First-principles data

SnSiS4 (space group I-4), on the lattice of SnGeS4 | DFT (PBEsol) | average nearest-neighbor distance: 2.188 Å | average nearest-neighbor distance at the 4-coordinate Si site: 2.139 Å
SnSi₃Ge₄ (space group P3m1, #156) | r2SCAN+rVV10 | density of states N(E) averaged over approximately EF ± 0.2 eV: 0.076 states/eV per atom